## CsICl2 (R-3m), neutral Cl interstitial, 32-atom cell, from the pure elements
PBE+D4 results
remark: doubtful: it includes the strain energy of another functional's geometry
formation energy: 1.72 eV